crystal & system & theory & remark & result \\
\hline
amorphous HfO₂ with 6.7×10¹⁴ OH/cm² & dichlorobis(cyclopentadienyl)hafnium adsorbed on a full inhibitor layer of bis(dimethylamino)dimethylsilane (bound by SiMe2(NMe2)2 + H* → SiC4H12N* + C2H7N; 1.7 per nm²), less one molecule per cell,, 1.19 nm² cell & r2SCAN+rVV10 & one patch of a glass that a learned potential made & closest approach of the molecule's Cl to any surface H atom 2.26 Å; z(Hf, precursor) − z(top heavy atom, undisturbed layer) -1.2 Å; Bader charge of the adsorbate 0.00 e \\
a-Si₃N₄ slab terminated by NH₂ (4.3 nm⁻²) and NH (4.3 nm⁻²) & MoCl5 adsorbed on a full inhibitor layer of pivalic acid (bound by tBuCOOH + NH2* → C5H9O2* + NH3; 3.4 per nm²), less one molecule per cell,, 1.16 nm² cell & r2SCAN+rVV10 & one patch of a glass that a learned potential made; the slab has a lower form & closest approach of the molecule's Cl to any surface H atom 2.30 Å; shortest Mo–O distance between the molecule and an inhibitor (Mo in the molecule, O in the inhibitor) 2.09 Å; z(Mo, precursor) − z(top heavy atom, undisturbed layer) -0.9 Å; Bader charge of the adsorbate -0.17 e \\
amorphous Al2O3 with 7.2 OH per nm² & MoOCl4 adsorbed on a full inhibitor layer of bis(dimethylamino)dimethylsilane (bound by SiMe2(NMe2)2 + H* → SiC4H12N* + C2H7N; 1.8 per nm²), less one molecule per cell,, 1.11 nm² cell & r2SCAN+rVV10 & one patch of a glass that a learned potential made; the slab has a lower form & closest approach of the molecule's Cl to any surface H atom 2.28 Å; closest approach of the molecule's O to any surface Al atom 2.00 Å; z(Mo, precursor) − z(top heavy atom, undisturbed layer) -0.6 Å; Bader charge of the adsorbate -0.78 e \\
amorphous InGaZnO4 with 6.9 OH per nm² & MoO2Cl2 adsorbed on a full inhibitor layer of aniline (bound by aniline + OH* → C6H6N* + H2O; 4.3 per nm²), less one molecule per cell,, 1.16 nm² cell & r2SCAN+rVV10 & one patch of a glass that a learned potential made; the slab has a lower form & closest approach of the molecule's Cl to any surface H atom 2.22 Å; closest approach of the molecule's O to any surface H atom 1.63 Å; closest approach of the molecule's Mo to any surface O atom 2.08 Å; z(Mo, precursor) − z(top heavy atom, undisturbed layer) -2.1 Å; Bader charge of the adsorbate -0.24 e \\
(110)-oriented silicon terminated with one hydrogen per topmost surface atom & SiCl4 adsorbed, 1.25 nm² cell & r2SCAN+rVV10 & - & closest approach of the molecule's Cl to any surface H atom 3.11 Å \\
amorphous SiO₂ with 4.1×10¹⁴ OH/cm² & HfCl4 adsorbed on a full inhibitor layer of butyl(dimethylamino)dimethylsilane (bound by SiMe2(nBu)(NMe2) + H* → SiC6H15* + C2H7N; 2.1 per nm²), 1.45 nm² cell & r2SCAN+rVV10 & one patch of a glass that a learned potential made; the slab has a lower form & closest approach of the molecule's Cl to any surface H atom 2.54 Å; closest approach of the molecule's Hf to any surface O atom 2.32 Å; z(Hf, precursor) − z(top heavy atom, undisturbed layer) -2.1 Å; Bader charge of the adsorbate -0.02 e \\
Cu₂O(100) model of the Cu native oxide, with 5.6 bridging OH sites per nm² & MoCl5 adsorbed on a full inhibitor layer of bis(dimethylamino)dimethylsilane (bound by SiMe2(NMe2)2 + H* → SiC4H12N* + C2H7N; 1.4 per nm²), 1.43 nm² cell & r2SCAN+rVV10 & - & closest approach of the molecule's Cl to any surface H atom 2.27 Å; closest approach of the molecule's Cl to any surface Cu atom 2.64 Å; closest approach of the molecule's Mo to any surface O atom 2.17 Å; z(Mo, precursor) − z(top heavy atom, undisturbed layer) -1.3 Å; Bader charge of the adsorbate -1.11 e \\